Computed values

HSE06 hybrid DFT predicts that NaRa4B3N6 (Im-3m) has a calculated bandgap energy of 2.50 eV.
HSE06 hybrid DFT gives Cs3Mg2Cl7 (I4/mmm) a calculated bandgap energy of 6.06 eV.
HSE06 hybrid DFT gives CsTlNbBr6 (C2/c) a calculated bandgap energy of 1.40 eV.
HSE06 hybrid DFT gives triclinic scandium zirconate (Sc4Zr3O12) (P1) a calculated bandgap energy of 5.76 eV.
r2SCAN meta-GGA gives CaAu3In2 (P6/mmm) a calculated bandgap energy of 0.00 eV.
HSE06 hybrid DFT predicts that ScZrNS (R3m) has a calculated bandgap energy of 0.00 eV.
HSE06 hybrid DFT predicts that Ca4SbAsO (I4mm) has a calculated bandgap energy of 1.82 eV.
HSE06 hybrid DFT gives orthorhombic Zr2As2TeSe (Imm2) a calculated bandgap energy of 0.00 eV.
HSE06 hybrid DFT gives Fr4RhO4 (C2/m) a calculated bandgap energy of 2.42 eV.
Experimentally, La3NbO7 (phase not stated) has a band gap of 3.9 eV (powder). GW (G0W0 from r2SCAN) gives orthorhombic La3NbO7 (Cmcm) a calculated bandgap energy of 4.86 eV.
HSE06 hybrid DFT gives trigonal KSrRhCl6 (P-31c) a calculated bandgap energy of 3.67 eV.
HSE06 hybrid DFT predicts that monoclinic CdMn2Cl6 (C2/m) has a calculated bandgap energy of 4.69 eV.
r2SCAN meta-GGA gives trigonal Rb3Cd2PdF9 (P-3m1) a calculated bandgap energy of 1.97 eV.
HSE06 hybrid DFT predicts that monoclinic Cu10Hg3Zn2Sn5S20 (C2) has a calculated bandgap energy of 0.86 eV.
HSE06 hybrid DFT predicts that YRhAu2 (P4/mmm) has a calculated bandgap energy of 0.00 eV.
HSE06 hybrid DFT gives trigonal La2GeAt2 (P-3m1) a calculated bandgap energy of 0.63 eV.